DFT results

Formula, Space group, System, Theory, Remark, Result
monoclinic HfO2, P21/c, "Li on Hf's site, in its lowest form at each charge", DFT-r2SCAN, not checked against measurements, "lowest principal elastic dipole moment at charge -1 and EF = Ev (positive sign: defect expands the lattice) -6.2 eV; median eigenvalue of Pij for q = -1 and EF = Ev (positive = lattice expansion) 0.8 eV; P_max(q = -1, EF = E_VBM), largest eigenvalue of the elastic dipole tensor (positive = expansion) 10.2 eV"
surface-bound SiF2I2 on silicon-terminated NbSi2(10-12), -, -, rev-vdW-DF2, this method missed its lab check, "E_ads (negative if bound) -0.55 eV; formation energy relative to HF(g), SiH4(g), HI(g) and H2(g) -4.31 eV"
second transition state for hydrolysis of the Si–O bond in the SiO2 cluster model Si(OH)3-OSiH3 in water, -, "3 further explicit waters, in pure water, associative path; at this point: 2 H transfers", B3LYP-D4/C-PCM, -, silicon–oxygen separation along the bond to the leaving group 1.754 Å; magnitude of the imaginary wavenumber 648 1/cm
pristine RuAl (110) facet, -, "Si atom (in Cl2Si; bonded to 2 Cl, and to 2 Ru of the surface) of reacted SiHCl3 (split into Cl2Si (on Ru), H (on Ru) and Cl (on Al and Ru)), coverage = 1.00/nm2", r²SCAN ΔSCF on r²SCAN+rVV10 geometries, not checked against measurements; other products may be lower, "ΔBE(Si 2p3/2) vs. Si bonded to H and 3 Cl in SiHCl3(g) (adsorbate-free surface work function added) -4.55 eV; initial-state part of the Si 2p3/2 shift (relative to Si bonded to H and 3 Cl in gaseous SiHCl3, after adding the adsorbate-free surface's work function) -1.27 eV; final-state (screening) part of the Si 2p3/2 shift (relative to Si bonded to H and 3 Cl in gaseous SiHCl3, after adding the adsorbate-free surface's work function) -3.28 eV"
amorphous indium gallium zinc oxide with an atomic ratio of In:Ga:Zn = 1:3:2, -, "Ga atom (bonded to 5 O; 3.91 Å from the defect) at an O vacancy holding two H (charge +2; as one H on metal and a hydroxyl; the missing O was bonded to 2 In, 1 Ga and 1 Zn; nearest metals Ga at 1.7 Å, In at 2.2 Å, Zn at 2.6 Å, In at 2.7 Å and Ga at 3.7 Å)", LAK on r²SCAN geometries, such values missed their lab check; a learned potential made the glass, NQCC C_Q for Ga-71 -12.6 MHz
a-InGaZnO4 (cooling rate 3 K/ps), -, "In atom (bonded to 6 O; 3.88 Å from the defect) at interstitial H (charge -1; as a hydroxyl; nearest metals Ga at 2.4 Å, Zn at 2.6 Å, Ga at 2.6 Å, In at 2.7 Å and In at 2.9 Å)", DFT-r2SCAN, "such values missed their lab check, which had only other elements; a learned potential made the glass; metals trap two of the electrons, and in HSE06 such forms are almost never as stable as charge +1; includes a lasting rearrangement of the glass", ¹¹⁵In quadrupolar coupling constant C_Q 207 MHz; electric field gradient asymmetry parameter 0.49
amorphous indium gallium zinc oxide with an atomic ratio of In:Ga:Zn = 5:1:3, -, "O atom (bonded to 1 In and 3 Zn; 3.68 Å from the defect) at interstitial H (charge +1; as a hydroxyl; nearest metals Zn at 2.4 Å, In at 2.5 Å, In at 2.8 Å, In at 3.0 Å and In at 3.1 Å)", HSE06 on r²SCAN geometries, such values missed their lab check; a learned potential made the glass, nuclear quadrupole coupling constant C_Q of ¹⁷O -2.13 MHz
a-WO3 with 4.1 OH/nm² (W native oxide model), -, "reaction O-H* + Hf(NMe2)4 → O-Hf(NMe2)3* + HNMe2 (with further changes of bonds; Hf(NMe2)4 = tetrakis(dimethylamido)hafnium), lateral cell area: 1.46 nm²", HSE06-D3(BJ)//r²SCAN+rVV10, not checked against measurements; includes a surface proton's move; one patch of a glass that a learned potential made; other bonds change too, reaction energy from the separated reactants to the separated products -3.32 eV
NbS (niobium monosulfide), "P-6m2, no. 187", crystal structure from r2SCAN, r²SCAN + Boltzmann transport with a constant mean free path, this method missed its lab check, "ordinary Hall coefficient R0 at 295 K in a weak field parallel to a (negative for electron-like carriers) -0.796 ×10⁻¹⁰ m³/C; low-field ordinary Hall coefficient RH at 295 K for B ∥ c -1.26 ×10⁻¹⁰ m³/C; ordinary ⟨RH⟩ (295 K, B → 0, orientation average) -0.949 ×10⁻¹⁰ m³/C"
β-Si3N4(0001) with 6.0 OH and 6.0 NH per nm², -, "RuO4 adsorbed, 1.50 nm² cell", r²SCAN+rVV10, the slab has a lower form, "Δμz of the cell on adsorption, with z along the outward normal and positive meaning positive end outward 0.06 e Å; zero-point correction to the adsorption energy, ΔE_ZPE 0.02 eV; ΔS_ads (harmonic, 250 °C, 1 bar) -140 J/(mol K)"
amorphous indium gallium zinc oxide with an atomic ratio of In:Ga:Zn = 2:1:1, -, "O atom (neighbours Ga at 1.98 Å (which has 4 O), Zn at 2.02 Å (3 O), In at 2.17 Å (5 O), In at 2.25 Å (6 O); 2.52 Å from the defect) at an O vacancy (charge +1; the missing O was bonded to 2 In and 2 Zn; nearest metals Zn at 1.9 Å, Zn at 2.0 Å, In at 2.4 Å, In at 2.5 Å and Ga at 3.3 Å)", DFT-r2SCAN, a learned potential made the glass; it may ionize in a larger cell; this form is never the stable one in HSE06, l = 0 component of the spin population in the atom's PAW augmentation sphere 0.009 electrons; atomic p spin population (PAW sphere) 0.031 electrons
quartz (silica), "P3221, no. 154", "(Cu_{i} + C_{Si}) complex, charge +2, spin 1/2, about C1 symmetry, nucleus: C with 3 O at 1.27 to 1.30 Å, part of the defect, 3.39 Å from the atom with the most spin", DFT-HSE06, -, A(¹³C) principal value (smallest in magnitude) -0.45 MHz; intermediate-magnitude principal value of the ¹³C hyperfine tensor -0.60 MHz; largest-magnitude principal value of the ¹³C hyperfine tensor 0.94 MHz; core-polarization contribution to the ¹³C isotropic hyperfine coupling constant 0.01 MHz
amorphous TiO2 with 4.1 OH per nm², -, "reaction O-H* + HfCp2Me2 → O-Hf(C5H5)Me2* + CpH (HfCp2Me2 = bis(cyclopentadienyl)dimethylhafnium), 1.46 nm² cell, gas at 10 Pa", transition-state theory on HSE06-D3(BJ)//r²SCAN+rVV10, r2SCAN+rVV10 missed its lab check on sticking probabilities; one patch of a glass that a learned potential made; with estimated vibrations, "common logarithm of the forward reaction rate coefficient (per second, from the adsorbed state) at 250 °C 0.7"
"Si(100)(2×1)-H, one H atop each dimer atom", -, "etch step (*Si)2(*SiH)SiF + HF(g) + HF(g) → (*Si)2SiF2 + *SiH2 + HF(g) (HF breaking the Si-Si dimer bond, with a second HF as the proton's relay), lateral cell area of 1.18 nm²", r²SCAN+rVV10, not checked against measurements; a better way to the gas may need less; other bonds change too; the product probably lies well above its usual form, E_des of the gaseous product 0.31 eV
CH2 on clean C54-TiSi2(001), -, "non-dissociative adsorption, θ = 0.64 nm⁻²", RPBE, "the thin slab distorts; the surface is metastable, as it has a lower form", shortest C_ads–Si_surf bond distance 1.96 Å
gas-phase reaction WCl5 + H2 → WHCl4 + HCl, -, -, CCSD(T)//PBE0-D3(BJ), not checked against measurements; spin-orbit coupling is treated only roughly, reaction enthalpy ΔHr at T = 298 K 77.3 kJ mol⁻¹